Computed values

Within HSE06, monoclinic GeC2O6 (C2, #5) is found to have a calculated bandgap energy of 6.2 eV. Within PBE, beta′-AgZn ((001) plane strained biaxially by -1.5%) (remark: doubtful) is found to have a strain energy Es of 2.208 meV atom⁻¹.